DFT results

compound & space group & case & functional & remark & lowest optical phonon frequency at Γ (imaginary shown as negative) [cm⁻¹] \\
\hline
BaGeF6 & R-3m & - & PBE & - & 36.95 \\
rock-salt GeC & Fm-3m & -3% biaxial strain in the (001) plane & PET-OMat-S (machine-learned potential) & - & -245.1 \\
c-ZrO$_2$ & - & - & PET-MAD-S 1.6 (machine-learned potential) & - & 245.5 \\
cubic perovskite PbCsF$_3$ & - & ε$_{biax}$ = +1.5% in the (001) plane, all other strains zero & PBE+D3 & doubtful & 22.90 \\
SnMoS$_4$ & No. 187 & - & PBE+D3(BJ) & - & 36.84 \\
AlN & - & freestanding sheet & PBE & - & 408.1 \\
GaIn$_2$As$_3$ & No. 119 & ε$_{biax}$ = -2.4% in the (001) plane, all other strains zero & PBE & - & 45.55 \\
GaIn$_2$AlAs$_4$ & No. 111 & +1.6% axial strain in the [001] direction & SevenNet-l3i5 (machine-learned potential) & - & 54.63 \\
TiWMoC2 & R3m & - & PET-OMat-S (machine-learned potential) & - & 108.0 \\
HfZrSSe3 & P3m1 & +1.5% biaxial strain in the (0001) plane & PET-OMAD-S+D3(BJ) (machine-learned potential) & - & 35.24 \\
AlInPSb & No. 160 & under biaxial strain of -1% in the (0001) plane & SevenNet-l3i5 (machine-learned potential) & - & 62.81 \\
CrFeN2 & P-4m2 & - & PET-OMat-S (machine-learned potential) & - & 184.3 \\
Ni3Pd & C2/m & - & MACE-MPA-0 (machine-learned potential) & - & 97.62 \\
Zn$_4$HfSrSb$_4$ & No. 10 & - & MACE-MPA-0 (machine-learned potential) & doubtful: it relaxed to a cell whose proportions differ from the given one's by over 8% & 20.76 \\
V$_2$TaN$_3$ & No. 139 & - & PET-OMat-S (machine-learned potential) & - & -41.34 \\
TiTaMoCo9 & P4mm & - & MACE-MPA-0 (machine-learned potential) & - & 96.45 \\
BiLi$_2$SbF$_{12}$ & No. 2 & - & PET-MAD-S 1.6 (machine-learned potential) & - & 67.16 \\
cubic ReO$_3$ & No. 221 & +2% axial strain in the [001] direction & PBE & - & 296.3 \\
K3Ta2NbSe9 & P4/mmm & - & MACE-MPA-0 (machine-learned potential) & - & -66.61 \\
InLiPCl & No. 160 & under 8 GPa pressure & PBE+D3(BJ) & - & 69.11 \\
HfGeO$_4$ & No. 59 & - & MACE-MPA-0 (machine-learned potential) & doubtful: it relaxed to a cell whose proportions differ from the given one's by over 8% & -113.6 \\
Al$_4$Te$_2$SeS & No. 156 & under biaxial strain of -0.8% in the (0001) plane & PBE+D3(BJ) & - & 22.97 \\
SnSi$_5$C$_6$ & No. 156 & - & PET-OMat-S (machine-learned potential) & - & 95.73 \\
CuAu-type In$_{0.5}$Ga$_{0.5}$P & - & - & PBEsol & - & 79.00 \\
Ca8ZnSnO10 & R-3m & - & MACE-MPA-0 (machine-learned potential) & - & -52.58 \\
WTeO$_6$ & No. 127 & - & PET-MAD-S 1.6 (machine-learned potential) & - & -197.2 \\
AlTa & No. 123 & - & PET-OMat-S (machine-learned potential) & - & 214.3 \\
AgCl & F-43m & +2% uniaxial strain along [110] & PBE & - & 114.1 \\
K2PbSnBr6 & P4/mmm & - & PBE & - & -52.25 \\
CuAu-I Al$_{0.5}$Ga$_{0.5}$As & - & under biaxial strain of -3% in the (110) plane & PBE & - & 80.01 \\
β-Si3N4 & P63/m & +2.4% biaxial strain in the (0001) plane & non-SCC DFTB (tight binding) & - & 149.9 \\
ordered In$_{0.5}$Ga$_{0.5}$S & - & freestanding sheet, at the lattice parameters of InGaSe$_2$ & PBE & - & 53.40 \\